Q: What does r²SCAN give for the recoil ejection of S from the surface of ML WS2 (1.39 nm² slab at 0 K, outermost S launched along the outward normal, 3 bonds to substrate W)?
A: The mean length of its S-W bonds to the surface (before the kick) is 2.40 Å, the net Bader charge of the kicked sulfur atom prior to recoil is -0.63 e and the pre-recoil average Bader net charge of the tungsten atoms bonded to it is 1.25 e.